| Compound | System | Method | Remark | Result |
|---|---|---|---|---|
| wurtzite AlN | Pt on the Al site (Pt_Al), net magnetization 3 μB (q = 0), 2 μB (q = -1) | DD-r²SCAN | such values missed their lab check | Franck–Condon relaxation energy in charge state 0 after a vertical transition from charge state -1 0.64 eV; Huang–Rhys factor for lattice relaxation after the charge-state change -1 → 0, evaluated in charge state 0 16; effective harmonic phonon energy of the q = 0 potential energy curve in the 0/-1 configuration coordinate diagram 30 meV; Franck–Condon relaxation energy in charge state -1 after a vertical transition from charge state 0 0.63 eV; Huang–Rhys factor for lattice relaxation after the charge-state change 0 → -1, evaluated in charge state -1 16; effective harmonic phonon energy of the q = -1 potential energy curve in the 0/-1 configuration coordinate diagram 30 meV |
| amorphous In-Zn oxide (In:Zn = 1:1) | O atom (bonded to 1 In and 2 Zn; 3.49 Å from the defect) at interstitial H (charge -1; as H on metal; nearest metals Zn at 1.7 Å, In at 1.9 Å, Zn at 2.9 Å, Zn at 3.3 Å and Zn at 3.4 Å) | r²SCAN | not checked against measurements; a learned potential made the glass; usually not the lowest form at this charge; includes a lasting rearrangement of the glass; without the cell's charged background, about 0.2 eV higher per unit of positive charge; with the core hole its sign may differ | ΔEB(O 1s, initial state) with respect to the pristine-film O average -0.62 eV; initial-state oxygen 1s core-electron binding energy minus that of the same atom without the defect 0.02 eV |
| clean TiN(100) | Zr atom (in Cl3Zr; bonded to 3 Cl, and to N of the surface) of the adsorbed product of the step ZrCl4 → ZrCl3* + Cl*, adsorption density 0.86 nm⁻² | r²SCAN ΔSCF on r²SCAN+rVV10 geometries | not checked against measurements; the product may have lower forms; less sure for a transition metal in a compound | Zr 3d5/2 BE shift from Zr with 4 bonded Cl neighbors in ZrCl₄ vapor (WF of the adsorbate-free surface added) -6.32 eV; zirconium 3d5/2 chemical shift (initial-state part, relative to zirconium bonded to 4 Cl in ZrCl₄ vapour, after adding the work function of the surface without adsorbates) -2.65 eV; final-state (FS) term of the Zr 3d5/2 CLS (ref. Zr bound to 4 Cl in ZrCl₄ gas, adsorbate-free surface WF added) -3.67 eV |
| substitutional Zr on the Pd site in amorphous Pd₈₀Si₂₀ | unweighted average over sites | r²SCAN | a learned potential made the glass | atoms-in-molecules (AIM) charge on Zr 1.80 e; Bader region volume of the Zr atom 12.4 Å³; μ(Zr) 0 Bohr magnetons; minimum interatomic distance to Zr 2.65 Å |
| InGaZnO₄:W (R3m) at a doping concentration of 7.7×10²⁰ cm⁻³ (6.25% of Ga replaced) | Ga, Zn in separate layers, ordered array of neutral dopants, undoped-host r2SCAN cell, site point group 3m, SOC off | TASK on r²SCAN geometries | not checked against measurements; another form is close in energy, and other methods may prefer it | Fermi-surface band velocity as a fraction of the undoped band's, corrected for folding by the dopant superlattice 0.98; band-unfolding weight on the Fermi surface 98 %; tungsten admixture in the band at the Fermi energy 1.2 %; contribution of the replaced host atom to the band at the Fermi surface before doping 1.1 % |
| adsorbate-free W(110) | reaction TiCl2* → TiCl* + Cl* (further dissociation; following TiCl4 → TiCl3* + Cl* and then TiCl3* → TiCl2* + Cl*; the grafted Ti is bonded to four W of the surface), surface cell area 1.13 nm² | rev-vdW-DF2//r²SCAN+rVV10 | not checked against measurements | reaction energy 0.67 eV; reaction energy for forming the product at the most favorable site found 0.52 eV |
| Ge-substituted BAs (F-43m, B-site dopant fraction 3.12%, dopant concentration 1.1×10²¹ cm⁻³) | periodic charge-neutral doping, pristine r2SCAN lattice constants, SOC not included | HSE06 on r²SCAN geometries | not checked against measurements | Fermi energy measured from the bottom of the conduction band in the dopant-free host with as many added electrons and a uniform neutralizing background 0.308 eV |
| bare Ge(100), with buckled dimers (p(2×2)) | surface Ge atom (bonded to 3 Ge, and to N of the adsorbate; 0.6 Å below the adsorbate-free surface's top heavy atom) beside the adsorbed product of the step Hf(NMe2)3* → Hf(NMe2)2* + NMe2* (earlier: Hf(NMe2)4 dissociates at its bond to NMe2), coverage 0.78 per nm² | HSE06 ΔSCF on r²SCAN+rVV10 geometries | its lab check passed, but had no case like this; a 3p hole stands in for the 3d one; the product may have lower forms | Ge 3d5/2 core-level binding energy (CLBE, from the surface's pre-adsorption vacuum level, aligned to one measured peak) 34.43 eV; ΔEB(Ge 3d5/2) relative to the substrate line 0.61 eV |